Simulation summary

## tetragonal Ca₂SrBaTe₈ in P422
HSE06 hybrid DFT results
mixing enthalpy with respect to P4/nbm BaCaTe₄ and P4/nbm SrCaTe₄: 2.478 meV atom⁻¹